formula & system & functional & remark & result \\
\hline
m-hafnium dioxide & Y–H defect pair (Y$_{\mathrm{Hf}}$–H$_{\mathrm{i}}$), q = 0, point group C1 & HSE06 at r²SCAN's lattice & - & length of the defect's H-O bond 0.973 Å; H···O distance from the defect H atom to the nearest acceptor it points toward 1.891 Å \\
the reaction H2* + Cl* → HCl* + H* on Al/Rh-terminated RhAl(110) & - & rev-vdW-DF2 & - & d(H–H) at the saddle point for the bond being cleaved 1.25 Å; length of the forming H-Cl bond in the transition state 1.46 Å; transition-state imaginary-mode wavenumber with immobile slab atoms, sign dropped 450 cm-1; net Bader charge on the adsorbate in the activated complex -0.34 e; ZPE correction to the forward barrier -0.09 eV \\
monoclinic HfO$_{2}$, space group P21/c, doped with barium (6.25% of cation sites) and containing 3.12% compensating oxygen vacancies & lattice-matched to the polar phase's (001) plane under +2% biaxial strain, own minimum-energy orientation, cation disorder from a single Hf$_{30}$Ba$_{2}$O$_{62}$ SQS & r²SCAN+rVV10 & the monoclinic phase is strongly distorted & density ρ 9.789 g cm⁻³; effective infrared-active mode frequency 318 cm-1 \\
bare amorphous InGaZnO4 & surface Ga atom (bonded to 4 O, and to Cl of the adsorbate; 1.8 Å below the adsorbate-free surface's top heavy atom) beside intact adsorbed SiHCl3, coverage 0.86 per nm² & PBEsol ΔSCF on r²SCAN+rVV10 geometries & its lab check passed, but had no case like this; one small patch, and a learned potential made the glass; partly dissociated, with a bond stretched by over 18%; at best metastable, as a reacted form is lower & Ga 2p3/2 binding energy shift relative to the substrate peak 0.11 eV \\